Calculated properties

[r²SCAN + T-matrix and Boltzmann transport] wurtzite ZnO (space group P63mc), N on O's site, charge +1, 2 unpaired electrons, no free-carrier scattering, averaged over directions (remark: this method missed its lab check on dopants that give free carriers; the defect's scattering is probably a little low; leaves out scattering by the defect's spin or reorientation; sensitive to a small gap between the defect's levels): lattice thermal conductivity at 300 K (1e17 defects/cm³) = 48.1 W/(m K), lattice thermal conductivity at 300 K (1e18 defects/cm³) = 47.8 W/(m K), lattice thermal conductivity at 300 K (1e19 defects/cm³) = 45.7 W/(m K), lattice thermal conductivity at 300 K (1e20 defects/cm³) = 34.2 W/(m K), lattice thermal conductivity at 300 K (1e21 defects/cm³) = 14.5 W/(m K)
[r²SCAN+rVV10] perovskite-type SrZrO3 in which aluminum replaces 1 of the zirconium atoms and fluorine replaces 1 of the oxygen atoms in 8 formula units, lowest arrangement found, stress-free, space group P1 (remark: not checked against measurements): share of O in the valence band edge = 0.95, share of Zr in the conduction band edge = 0.85, share of Sr in the conduction band edge = 0.08, share of O in the conduction band edge = 0.07
[DFT (r2SCAN)] interstitial Ca in borosilicate glass at 4 B : 15 Si, charge +2, mean over cells (remark: the glass is a bond-switching model): Bader charge of Ca (at the transition state of migration) = 1.74 e, net spin moment (at the transition state of migration) = 0.0 μB, distance from Ca to its nearest atom (at the transition state of migration) = 2.33 Å, strain energy of the glass (at the transition state of migration) = 1.68 eV
[B3LYP-D4/C-PCM] reaction in which H2O2 keeps its own O–O bond while splitting the Ti–O bond of Ti(OSiH3)2(OH)–OSiH3 (a cluster model of titanium silicate) in water, 3 further explicit waters, etchant at 1 mol/L, a path on which the metal first binds the new group (remark: this method missed its lab check; the metal has fewer neighbors than in many solids, so may react far more easily than its film; the metal may hold too few waters; ωB97M-V's barriers on metals are below measured ones; forms with a further bridge, which can be much lower, were left out): Gibbs energy rise at 25 °C (between the two points that set ωB97M-V's barrier) = 54.1 kJ/mol
[RPBE at r²SCAN's lattice] 3C-gallium phosphide, defect pair of a Si dopant on a Ga site and a Te dopant on a P site, charge 0, C3v symmetry, local vibrational mode: the 2nd highest of 3, mostly of atoms other than the defect's Si, 2-fold degenerate, in a phonon gap (remark: its lab check passed, but had no case like this): harmonic wavenumber (64-site cell, one k-point) = 314 cm-1
[r²SCAN+rVV10] p(2×2)-O on Ru(0001) at a quarter monolayer in hcp hollows, band of the antisymmetric Ti-N stretch of N bonded to two C and Ti (mixed with the rock of CH3 bonded to N; one mode per cell) at the reacting site after the step Ti(NMe2)4 → Ti(NMe2)3* + NMe2*, 1.0 nm² cell (remark: the product may have lower forms): mean length of the stretching bonds = 1.932 Å, Cartesian force constant between the bond's two atoms (along the bond) = 13.2 eV/Å², share of the named motion in the band = 49 %
[ωB97M-V/SMD//B3LYP-D4] the aqueous cleavage of the Si-Si bond of SiH3-SiH3 (a cluster model of silicon) by F⁻, 2 further explicit waters, etchant at 1 mol/L, associative path (remark: this method missed its lab check): electronic energy of the reactant complex relative to the separated reactants = -19.7 kJ/mol, electronic energy of the first transition state relative to the separated reactants (Si-F forms) = -12.0 kJ/mol, electronic energy of the first intermediate relative to the separated reactants (adduct) = -15.3 kJ/mol, electronic energy of the second intermediate relative to the separated reactants (with the bond broken and a new group on the center) = 30.1 kJ/mol, electronic energy of the third intermediate relative to the separated reactants (with the bond broken and a new group on the center) = 14.9 kJ/mol, electronic energy of the fourth transition state relative to the separated reactants (H transfer) = 25.3 kJ/mol
[r²SCAN on HSE06 geometries] hafnium oxide (space group Pca2_1), defect pair of a La dopant on a Hf site and an O monovacancy, charge 0, spin 1/2, on the O site with 3 Hf at a mean 2.10 Å, about C1 symmetry, nucleus: Hf with 7 O at 2.02 to 2.26 Å, 3.5 Å from the atom with the most spin (remark: hardly checked against measurements for such a metal; the electron may be partly the host's own; the orbital term is left out, and may be large; the isotropic part lacks core polarization): isotropic ¹⁷⁷Hf hyperfine coupling a = 22.3 MHz, axial ¹⁷⁷Hf hyperfine coupling b (A∥ = a + 2b) = 0.75 MHz
[LAK on r²SCAN geometries] low-density amorphous InGaZnO4 (4.75 g/cm³), O atom (neighbours Zn at 2.01 Å (which has 4 O), In at 2.07 Å (6 O), In at 2.16 Å (4 O); 3.63 Å from the defect) at an O vacancy holding one H (charge 0; as H on metal; the missing O was bonded to 3 In; nearest metals In at 2.3 Å, In at 2.3 Å, In at 3.0 Å, Zn at 3.2 Å and Ga at 3.2 Å) (remark: not checked against measurements; a learned potential made the glass; this form is never the stable one in HSE06): isotropic ¹⁷O hyperfine coupling = -72.0 MHz, principal ¹⁷O hyperfine value (smallest in size) = -56.0 MHz, principal ¹⁷O hyperfine value (middle in size) = -57.0 MHz, principal ¹⁷O hyperfine value (largest in size) = -103 MHz
[hybrid DFT (HSE06)] 4H-SiC (space group P63mc), Be on Si's site next to F on C's site, in its lowest form at each charge (remark: not checked against measurements): lowest principal value of the elastic dipole (positive if it expands the crystal) (charge +1, Fermi level at the valence band top) = 0.5 eV, middle principal value of the elastic dipole (positive if it expands the crystal) (charge +1, Fermi level at the valence band top) = 0.6 eV, highest principal value of the elastic dipole (positive if it expands the crystal) (charge +1, Fermi level at the valence band top) = 5.7 eV
[RPBE] Ca in bcc Mo at the Σ = 3 symmetric tilt boundary, GB plane (112), rotation axis [1-10], one solute atom per 0.73 nm² (remark: the same calculation in r2SCAN missed its lab check): segregation energy from a substitutional site in bulk Mo (negative if bound) (most stable site) = -0.16 eV
[HISS] Si(001)/SiO2 system, Si dangling bond (backed by three Si, a centre of the Pb family) near the interface, 0.9 Å into the Si from interface 1, total charge -1, reaction: Si-H + H in a bond of the channel → bare Si + H2 (remark: one path at one site in one model; the bonds that change differ from those named; the reactants have a lower arrangement; the same calculation in HSE06 missed its lab check): forward barrier = 0.54 eV, reaction energy (final less initial state) = -0.11 eV
[LAK ΔSCF on r²SCAN geometries] amorphous InGaZnO_x (In/Ga/Zn molar ratio 1/3/6), metal atom (of those within 4 Å) whose 1s level changes most at an O vacancy (charge +2) (remark: not checked against measurements; a learned potential made the glass; some sites aren't minima in HSE06; some sites include a lasting rearrangement of the glass): scatter (1σ) of the core-level Zn 2p binding-energy shift (over 24 sites where that is Zn) = 0.43 eV
[DLPNO-CCSD(T)/CBS//B3LYP-D4 plus ωB97M-V/SMD solvation] bond-cleaving attack of F⁻ in water on the Zr–N bond of ZrF3-NH2 (a model cluster for an oxidized Zr nitride surface), 3 further explicit waters, etchant at 1 mol/L, a path on which the metal first binds the new group (remark: this method missed its lab check; the change with temperature is unreliable; the metal has fewer neighbors than in many solids, so may react far more easily than its film; the metal may hold too few waters; ωB97M-V's barriers on metals are below measured ones): log10 of the Eyring rate per bond in s⁻¹ (80 °C, 1 mol/L of etchant) = 5.1
[r²SCAN+rVV10] a-GeSe2, reaction Ge-Se + H2S → Ge-SH + H-Se of one molecule with one Ge-Se bond, at one 2.36 Å bond picked as typical, with the attacked Ge bonded to 4 Se, and the leaving Se to 2 Ge at an angle of 102° to the bond (remark: barely checked against measurements; a learned potential made the glass; probably about 0.2 eV too low, to judge by coupled cluster on molecules): transition-state energy (relative to the free gas and the empty glass) = 1.00 eV, activation barrier (from the molecule's lowest state beside the bond) = 0.57 eV
[HISS] beta-Si3N4 (space group P63/m), Al on Si's site next to a vacancy of N, on the N site with 3 Si neighbours at a mean 1.73 Å, net spin 0 μB at charge 0 and 1 μB at charge -1: mass-weighted displacement ΔQ between the charge states (0/-1) = 2.74 amu^½ Å, largest displacement of an atom between the charge states (0/-1) = 0.36 Å